Computed values

| compound | space group | functional | maximum magnetic moment on an individual atom [μ_B] | magnetization [T] | magnitude of the spin polarisation of the Fermi-level density of states [%] | E(lowest non-FM order) − E(FM) [meV per magnetic atom] |
|---|---|---|---|---|---|---|
| V2Pt | P63/mmc | DFT (PBE) | 1.12 | 0.00 | 0.0 | -46 |